one K atom on free-standing monolayer 1H-WS2 with O in place of one S of the upper face, where it lands from above by r2SCAN+rVV10 (remark: the spin state depends on the k-mesh) → K magnetic moment (Hirshfeld) 0.00 Bohr magnetons, net spin moment 1 Bohr magnetons
single K atom on freestanding pristine monolayer 1T-HfSe2, at the top of the penetration barrier by r2SCAN+rVV10 (remark: the spin state depends on the k-mesh) → K magnetic moment (Hirshfeld) 0.00 Bohr magnetons, net spin moment 1 Bohr magnetons
one K atom on free-standing pristine monolayer 1T-PtSe2, where it lands by r2SCAN+rVV10 (remark: the spin state depends on the k-mesh) → K magnetic moment (Hirshfeld) 0.04 Bohr magnetons, net spin moment 1 Bohr magnetons
one K atom on free-standing monolayer 1H-MoS2 with a 21.8° tilt boundary of pentagons and heptagons, with S-S bonds, at the transition state for passing through by r2SCAN+rVV10 (remark: the spin state depends on the k-mesh) → K magnetic moment (Hirshfeld) 0.03 Bohr magnetons, net spin moment 5 Bohr magnetons
lone K adatom on suspended monolayer graphene with a Stone-Wales defect, where the adatom comes to rest by r2SCAN+rVV10 (remark: the spin state depends on the k-mesh) → K magnetic moment (Hirshfeld) 0.00 Bohr magnetons, net spin moment 0 Bohr magnetons